Q: What does DFT-PBE give for In4AsN3 in Pm-3m (remark: doubtful: it includes the strain energy of another functional's geometry)?
A: The energy of mixing from InN and InAs in the Fm-3m structure is 377.0 meV/atom.